First-principles data

non-crystalline InGaZnO4 formed by cooling at 3 kelvin per picosecond, Ga atom (bonded to 5 O; 2.74 Å from the defect) at an O vacancy holding one H (charge +1; as H on metal; the missing O was bonded to 3 In and 1 Zn; nearest metals In at 2.1 Å, In at 2.1 Å, In at 2.5 Å, Zn at 2.7 Å and Ga at 3.1 Å)
functional: HSE06 on r²SCAN geometries
remark: such values missed their lab check; a learned potential made the glass
⁷¹Ga quadrupole coupling C_Q (eQV_zz/h): 21.4 MHz